| Crystal | Symmetry | Functional | Frequency of the lowest Γ-point optical mode (negative values denote imaginary frequencies) [cm⁻¹] |
|---|---|---|---|
| cubic PtSbY | F-43m | AM05 | 131.8 |